DFT results

| Compound | Space group | Theory | Result |
|---|---|---|---|
| rhombohedral ordered Hg0.8Zn0.2Te | R3m | r2SCAN+rVV10 | Hg 5d electron count per atom (filled states) 10; centroid of the occupied Hg 5d PDOS (E_F = 0) -7.13 eV; Zn 3d electron count per atom (filled states) 10; centroid of the occupied Zn 3d PDOS (E_F = 0) -7.31 eV; Te 5s electron count per atom (filled states) 1.9; centroid of the occupied Te 5s PDOS (E_F = 0) -11.42 eV |
| V4Co5As5 | I-4 | r2SCAN meta-GGA | V 3d electron count per atom (filled states) 3.9; occupied V 3d band center relative to the valence band maximum -1.92 eV; Co 3d electron count per atom (filled states) 8.0; occupied Co 3d band center relative to the valence band maximum -1.89 eV; As 4s electron count per atom (filled states) 1.6; occupied As 4s band center relative to the valence band maximum -11.60 eV |
| cubic RuWTa2 | Fm-3m | r2SCAN meta-GGA | Ta 5d electron count per atom (filled states) 3.8; centroid of the occupied Ta 5d PDOS (E_F = 0) -3.08 eV; W 5d electron count per atom (filled states) 5.2; centroid of the occupied W 5d PDOS (E_F = 0) -2.51 eV; Ru 4d electron count per atom (filled states) 7.2; centroid of the occupied Ru 4d PDOS (E_F = 0) -3.39 eV |
| monoclinic Sn2Zn2As3N | C2 | r2SCAN meta-GGA | Zn 3d electron count per atom (filled states) 10; centroid of the occupied Zn 3d PDOS (E_F = 0) -6.89 eV; Sn 5s electron count per atom (filled states) 1.3; centroid of the occupied Sn 5s PDOS (E_F = 0) -8.07 eV; Sn 5p electron count per atom (filled states) 1.9; centroid of the occupied Sn 5p PDOS (E_F = 0) -4.29 eV |